At the PET-MAD-S 1.6 (machine-learned potential) level, Ag2InAsSe4 [Aem2] shows an average volume per atom of 27.6 Å3/atom.

At the hybrid DFT (HSE06) level, the (11-20) surface plane of TaSnSe2 [P-6m2] (thickness t = 8.5 Å) (remark: doubtful: it includes the strain energy of another functional's geometry) shows an E_surf of 0.87 J/m².

At the MACE-MPA-0 (machine-learned potential) level, a neutral Pt vacancy in Nb2PtSi2 [C2/m] (30-atom cell, from the pure elements) shows a formation enthalpy of 1.50 eV.

At the DFT (r2SCAN) level, the (10-11) surface plane of Ag2Cu3 [R-3m] (thickness t = 7.0 Å) shows a mean nearest-neighbour distance of 2.521 Å, a film thickness measured between the outermost atomic centers of 5.942 Å and a minimum interatomic distance of 2.424 Å.

At the hybrid DFT (HSE06) level, the (010) surface plane of Sn5Se5S [C2/m] (thickness t = 8.7 Å) shows an electron work function of 4.82 eV.

At the DFT-PBEsol level, ordered Ba0.75Sr0.25Po [Pm-3m] shows a formation enthalpy of -1.53 eV atom⁻¹.

According to PET-MAD-S 1.6 (machine-learned potential), KSn2S4 [Cm] has a formation enthalpy of -0.79 eV atom⁻¹.

According to DFT (LDA), substitutional Sb on the Se site (SbSe) (site 3 of 4) in wurtz-kesterite Li2ZnGeSe4 (site fraction 1/16) (remark: doubtful: it includes the strain energy of another functional's geometry) has a substitution energy of 2.36 eV.

According to DD-RSH-CAM, substitutional Se on the Br site (SeBr) in RbZn2BO3Br2 [R32] (site fraction 1/8) has a net magnetic moment of the simulation cell (spin only) of 1 Bohr magnetons and a highest spin magnetic moment among all atomic sites of 0.579 Bohr magnetons.

According to DFT (r2SCAN), Sc2BiS [R-3m] has a cell parameter a of 3.902 Å and a unit-cell edge length c of 19.97 Å.

According to PBEsol+DMFT, WNi2 [P6/mmm] has a calculated VBM–CBM gap of 0.00 eV.

According to HISS, V3WCr [C2/m] has a DOS within ~0.2 eV of EF of 0.815 states/eV per atom.